Simulation summary

According to G0W0@r2SCAN, orthorhombic osmium disilicide (OsSi2) (Cmce) (start: r²SCAN) has a smallest vertical quasi-particle gap at the G₀W₀ level with an r²SCAN reference of 1.43 eV and a G₀W₀/r²SCAN gap difference E_g(direct) − E_g(fundamental) of 0.17 eV. According to r2SCAN+rVV10, the (100) surface plane of orthorhombic tin disulfide (SnS2) (Pnma) has a surface formation energy of 0.35 J/m^2. At the r2SCAN level, tetragonal NiRhPt2 (P4/mmm) shows a magnetization M of 0.69 μB/atom. According to r2SCAN, the (0001) surface plane of trigonal PdAuTl3 (P3m1) (slab: large) has an E_ads(H) from r2SCAN of -0.07 eV, a ΔE_ads(CO) at the r²SCAN level of -0.84 eV and a r2SCAN adsorption energy of H relative to that of CO of 0.77 eV.